Calculated properties

At the Boltzmann equation in PET-MAD, on a structure that the potential relaxed and DFT didn't level, SnTiO4 (I41md) (temperature: 300) shows a direction-averaged lattice thermal conductivity at room temperature from the phonon BTE with a machine-learning interatomic potential of 4.92 W m-1 K-1, a phonon thermal conductivity in the direction of highest conductivity at room temperature from Boltzmann transport calculations with an ML potential of 6.53 W m-1 K-1, a lowest directional lattice thermal conductivity at room temperature from the Boltzmann transport equation with a machine-learning interatomic potential of 4.11 W m-1 K-1, a max-to-min anisotropy ratio of the phonon thermal conductivity at room temperature from BTE calculations with a machine-learned force field of 1.59, a direction-averaged LTC in the isotopically pure limit at room temperature (MLP-based phonon BTE) of 4.94 W m-1 K-1 and an average phonon linewidth as a percentage of frequency at room temperature from a BTE calculation with a machine learning potential (MLP) of 4.7 %.
According to Boltzmann equation in PET-MAD, on a structure that the potential relaxed and DFT didn't, InF3 (R-3c) (temperature: 300) has a direction-averaged lattice thermal conductivity at room temperature from the phonon BTE with a machine-learning interatomic potential of 4.79 W m-1 K-1, a phonon thermal conductivity in the direction of highest conductivity at room temperature from Boltzmann transport calculations with an ML potential of 6.83 W m-1 K-1, a lowest directional lattice thermal conductivity at room temperature from the Boltzmann transport equation with a machine-learning interatomic potential of 3.77 W m-1 K-1, a max-to-min anisotropy ratio of the phonon thermal conductivity at room temperature from BTE calculations with a machine-learned force field of 1.81, a direction-averaged LTC in the isotopically pure limit at room temperature (MLP-based phonon BTE) of 4.79 W m-1 K-1 and an average phonon linewidth as a percentage of frequency at room temperature from a BTE calculation with a machine learning potential (MLP) of 4.0 %.
According to Boltzmann equation in PET-MAD, on a structure that the potential relaxed and DFT didn't, ZnThN2 (P63/mmc) (temperature: 300) has a direction-averaged lattice thermal conductivity at room temperature from the phonon BTE with a machine-learning interatomic potential of 13.59 W m-1 K-1, a phonon thermal conductivity in the direction of highest conductivity at room temperature from Boltzmann transport calculations with an ML potential of 13.98 W m-1 K-1, a lowest directional lattice thermal conductivity at room temperature from the Boltzmann transport equation with a machine-learning interatomic potential of 12.81 W m-1 K-1, a max-to-min anisotropy ratio of the phonon thermal conductivity at room temperature from BTE calculations with a machine-learned force field of 1.09, a direction-averaged LTC in the isotopically pure limit at room temperature (MLP-based phonon BTE) of 13.77 W m-1 K-1 and an average phonon linewidth as a percentage of frequency at room temperature from a BTE calculation with a machine learning potential (MLP) of 1.9 %.
At the Boltzmann equation in PET-MAD, on a structure that the potential relaxed and DFT didn't level, Ba2CdP2 (Cmc21) (temperature: 300) shows a direction-averaged lattice thermal conductivity at room temperature from the phonon BTE with a machine-learning interatomic potential of 1.77 W m-1 K-1, a phonon thermal conductivity in the direction of highest conductivity at room temperature from Boltzmann transport calculations with an ML potential of 2.53 W m-1 K-1, a lowest directional lattice thermal conductivity at room temperature from the Boltzmann transport equation with a machine-learning interatomic potential of 1.13 W m-1 K-1, a max-to-min anisotropy ratio of the phonon thermal conductivity at room temperature from BTE calculations with a machine-learned force field of 2.25, a direction-averaged LTC in the isotopically pure limit at room temperature (MLP-based phonon BTE) of 1.78 W m-1 K-1 and an average phonon linewidth as a percentage of frequency at room temperature from a BTE calculation with a machine learning potential (MLP) of 2.0 %.
According to Boltzmann equation in PET-MAD, on a structure that the potential relaxed and DFT didn't, β-PtO2 (Pnnm) (temperature: 300) has a direction-averaged lattice thermal conductivity at room temperature from the phonon BTE with a machine-learning interatomic potential of 54.10 W m-1 K-1, a phonon thermal conductivity in the direction of highest conductivity at room temperature from Boltzmann transport calculations with an ML potential of 76.73 W m-1 K-1, a lowest directional lattice thermal conductivity at room temperature from the Boltzmann transport equation with a machine-learning interatomic potential of 42.48 W m-1 K-1, a max-to-min anisotropy ratio of the phonon thermal conductivity at room temperature from BTE calculations with a machine-learned force field of 1.81, a direction-averaged LTC in the isotopically pure limit at room temperature (MLP-based phonon BTE) of 54.94 W m-1 K-1 and an average phonon linewidth as a percentage of frequency at room temperature from a BTE calculation with a machine learning potential (MLP) of 0.5 %.
According to Boltzmann equation in PET-MAD, on a structure that the potential relaxed and DFT didn't, CuAsSe (Pnma) (temperature: 300) has a direction-averaged lattice thermal conductivity at room temperature from the phonon BTE with a machine-learning interatomic potential of 5.31 W m-1 K-1, a phonon thermal conductivity in the direction of highest conductivity at room temperature from Boltzmann transport calculations with an ML potential of 6.26 W m-1 K-1, a lowest directional lattice thermal conductivity at room temperature from the Boltzmann transport equation with a machine-learning interatomic potential of 4.36 W m-1 K-1, a max-to-min anisotropy ratio of the phonon thermal conductivity at room temperature from BTE calculations with a machine-learned force field of 1.44, a direction-averaged LTC in the isotopically pure limit at room temperature (MLP-based phonon BTE) of 5.35 W m-1 K-1 and an average phonon linewidth as a percentage of frequency at room temperature from a BTE calculation with a machine learning potential (MLP) of 2.1 %.
When ZrO2 (phase not stated) is measured, the thermal conductivity is 1.97 W/(m K) (crucible material). According to Boltzmann equation in PET-MAD (on a structure that the potential relaxed and DFT didn't), ZrO2 (Pbcn) (temperature: 300) has a direction-averaged lattice thermal conductivity at room temperature from the phonon BTE with a machine-learning interatomic potential of 7.30 W m-1 K-1, a phonon thermal conductivity in the direction of highest conductivity at room temperature from Boltzmann transport calculations with an ML potential of 8.70 W m-1 K-1, a lowest directional lattice thermal conductivity at room temperature from the Boltzmann transport equation with a machine-learning interatomic potential of 5.50 W m-1 K-1, a max-to-min anisotropy ratio of the phonon thermal conductivity at room temperature from BTE calculations with a machine-learned force field of 1.59, a direction-averaged LTC in the isotopically pure limit at room temperature (MLP-based phonon BTE) of 7.40 W m-1 K-1 and an average phonon linewidth as a percentage of frequency at room temperature from a BTE calculation with a machine learning potential (MLP) of 2.0 %.
At the Boltzmann equation in PET-MAD, on a structure that the potential relaxed and DFT didn't level, TiCrO5 (P4/n) (temperature: 300) shows a direction-averaged lattice thermal conductivity at room temperature from the phonon BTE with a machine-learning interatomic potential of 4.74 W m-1 K-1, a phonon thermal conductivity in the direction of highest conductivity at room temperature from Boltzmann transport calculations with an ML potential of 5.27 W m-1 K-1, a lowest directional lattice thermal conductivity at room temperature from the Boltzmann transport equation with a machine-learning interatomic potential of 3.70 W m-1 K-1, a max-to-min anisotropy ratio of the phonon thermal conductivity at room temperature from BTE calculations with a machine-learned force field of 1.43, a direction-averaged LTC in the isotopically pure limit at room temperature (MLP-based phonon BTE) of 4.77 W m-1 K-1 and an average phonon linewidth as a percentage of frequency at room temperature from a BTE calculation with a machine learning potential (MLP) of 2.6 %.
At the Boltzmann equation in PET-MAD, on a structure that the potential relaxed and DFT didn't level, CdCsP (P4/nmm) (temperature: 300) shows a direction-averaged lattice thermal conductivity at room temperature from the phonon BTE with a machine-learning interatomic potential of 1.97 W m-1 K-1, a phonon thermal conductivity in the direction of highest conductivity at room temperature from Boltzmann transport calculations with an ML potential of 2.51 W m-1 K-1, a lowest directional lattice thermal conductivity at room temperature from the Boltzmann transport equation with a machine-learning interatomic potential of 0.90 W m-1 K-1, a max-to-min anisotropy ratio of the phonon thermal conductivity at room temperature from BTE calculations with a machine-learned force field of 2.80, a direction-averaged LTC in the isotopically pure limit at room temperature (MLP-based phonon BTE) of 1.99 W m-1 K-1 and an average phonon linewidth as a percentage of frequency at room temperature from a BTE calculation with a machine learning potential (MLP) of 2.3 %.
At the Boltzmann equation in PET-OMat, on a structure that the potential relaxed and DFT didn't level, CrLi2O4 (I-42d) (temperature: 300) shows a direction-averaged lattice thermal conductivity at room temperature from the phonon BTE with a machine-learning interatomic potential of 4.87 W m-1 K-1, a phonon thermal conductivity in the direction of highest conductivity at room temperature from Boltzmann transport calculations with an ML potential of 4.91 W m-1 K-1, a lowest directional lattice thermal conductivity at room temperature from the Boltzmann transport equation with a machine-learning interatomic potential of 4.79 W m-1 K-1, a max-to-min anisotropy ratio of the phonon thermal conductivity at room temperature from BTE calculations with a machine-learned force field of 1.03, a direction-averaged LTC in the isotopically pure limit at room temperature (MLP-based phonon BTE) of 4.91 W m-1 K-1 and an average phonon linewidth as a percentage of frequency at room temperature from a BTE calculation with a machine learning potential (MLP) of 2.2 %.
At the Boltzmann equation in PET-MAD (on a structure that the potential relaxed and DFT didn't) level, ordered Bi2Te2.5S0.5 (R-3m) (temperature: 300) shows a direction-averaged lattice thermal conductivity at room temperature from the phonon BTE with a machine-learning interatomic potential of 1.40 W m-1 K-1, a direction-averaged LTC in the isotopically pure limit at room temperature (MLP-based phonon BTE) of 1.40 W m-1 K-1, an average phonon linewidth as a percentage of frequency at room temperature from a BTE calculation with a machine learning potential (MLP) of 4.0 % and a phonon mean free path at 50% cumulative lattice thermal conductivity at room temperature (BTE, machine-learning potential) of 27.5 nm.
At the Boltzmann equation in PET-MAD, on a structure that the potential relaxed and DFT didn't level, LuPb2SbO6 (C2/c) (temperature: 300, grain: 20) shows a direction-averaged lattice thermal conductivity at room temperature from the phonon BTE with a machine-learning interatomic potential of 1.27 W m-1 K-1, a phonon thermal conductivity in the direction of highest conductivity at room temperature from Boltzmann transport calculations with an ML potential of 1.32 W m-1 K-1, a lowest directional lattice thermal conductivity at room temperature from the Boltzmann transport equation with a machine-learning interatomic potential of 1.24 W m-1 K-1, a max-to-min anisotropy ratio of the phonon thermal conductivity at room temperature from BTE calculations with a machine-learned force field of 1.06, a direction-averaged LTC in the isotopically pure limit at room temperature (MLP-based phonon BTE) of 1.27 W m-1 K-1 and an average phonon linewidth as a percentage of frequency at room temperature from a BTE calculation with a machine learning potential (MLP) of 5.9 %.
According to Boltzmann equation in PET-MAD, on a structure that the potential relaxed and DFT didn't, ZnYCsTe3 (R3m) (temperature: 300) has a direction-averaged lattice thermal conductivity at room temperature from the phonon BTE with a machine-learning interatomic potential of 2.04 W m-1 K-1, a phonon thermal conductivity in the direction of highest conductivity at room temperature from Boltzmann transport calculations with an ML potential of 2.35 W m-1 K-1, a lowest directional lattice thermal conductivity at room temperature from the Boltzmann transport equation with a machine-learning interatomic potential of 1.42 W m-1 K-1, a max-to-min anisotropy ratio of the phonon thermal conductivity at room temperature from BTE calculations with a machine-learned force field of 1.66, a direction-averaged LTC in the isotopically pure limit at room temperature (MLP-based phonon BTE) of 2.06 W m-1 K-1 and an average phonon linewidth as a percentage of frequency at room temperature from a BTE calculation with a machine learning potential (MLP) of 1.7 %.
At the Boltzmann equation in PET-MAD, on a structure that the potential relaxed and DFT didn't level, TaYO4 (P2/c) (temperature: 300) shows a direction-averaged lattice thermal conductivity at room temperature from the phonon BTE with a machine-learning interatomic potential of 6.95 W m-1 K-1, a phonon thermal conductivity in the direction of highest conductivity at room temperature from Boltzmann transport calculations with an ML potential of 8.41 W m-1 K-1, a lowest directional lattice thermal conductivity at room temperature from the Boltzmann transport equation with a machine-learning interatomic potential of 4.84 W m-1 K-1, a max-to-min anisotropy ratio of the phonon thermal conductivity at room temperature from BTE calculations with a machine-learned force field of 1.74, a direction-averaged LTC in the isotopically pure limit at room temperature (MLP-based phonon BTE) of 6.95 W m-1 K-1 and an average phonon linewidth as a percentage of frequency at room temperature from a BTE calculation with a machine learning potential (MLP) of 1.9 %.
At the Boltzmann equation in PET-MAD, on a structure that the potential relaxed and DFT didn't level, AlLaTeO6 (P312) (temperature: 300) shows a direction-averaged lattice thermal conductivity at room temperature from the phonon BTE with a machine-learning interatomic potential of 8.43 W m-1 K-1, a phonon thermal conductivity in the direction of highest conductivity at room temperature from Boltzmann transport calculations with an ML potential of 8.66 W m-1 K-1, a lowest directional lattice thermal conductivity at room temperature from the Boltzmann transport equation with a machine-learning interatomic potential of 7.98 W m-1 K-1, a max-to-min anisotropy ratio of the phonon thermal conductivity at room temperature from BTE calculations with a machine-learned force field of 1.09, a direction-averaged LTC in the isotopically pure limit at room temperature (MLP-based phonon BTE) of 8.47 W m-1 K-1 and an average phonon linewidth as a percentage of frequency at room temperature from a BTE calculation with a machine learning potential (MLP) of 1.1 %.
Experiment gives GaCuTe2 (I-42d) a thermal conductivity of 0.064 W/(cm K) (chalcopyrite). At the Boltzmann equation in PET-MAD, on a structure that the potential relaxed and DFT didn't level, chalcopyrite GaCuTe2 (temperature: 300) shows a direction-averaged lattice thermal conductivity at room temperature from the phonon BTE with a machine-learning interatomic potential of 12.20 W m-1 K-1, a phonon thermal conductivity in the direction of highest conductivity at room temperature from Boltzmann transport calculations with an ML potential of 12.22 W m-1 K-1, a lowest directional lattice thermal conductivity at room temperature from the Boltzmann transport equation with a machine-learning interatomic potential of 12.18 W m-1 K-1, a max-to-min anisotropy ratio of the phonon thermal conductivity at room temperature from BTE calculations with a machine-learned force field of 1.00, a direction-averaged LTC in the isotopically pure limit at room temperature (MLP-based phonon BTE) of 12.47 W m-1 K-1 and an average phonon linewidth as a percentage of frequency at room temperature from a BTE calculation with a machine learning potential (MLP) of 1.0 %.